Simulation summary

At the r2SCAN on HSE06 geometries level, Cu incorporated on the La sublattice in hexagonal La₂O₃ [No. 164] (charge -1, spin 1/2, about Cs symmetry, nucleus: O with 1 Cu at 2.12 Å and 5 La at 2.63 to 2.94 Å, 2.12 Å from the atom with the most spin) (remark: in a test radical the isotropic part was over 25% off the all-electron value) shows an isotropic ¹⁷O hyperfine coupling a of -44.7 MHz and an axial ¹⁷O hyperfine coupling b (A∥ = a + 2b) of -20.4 MHz.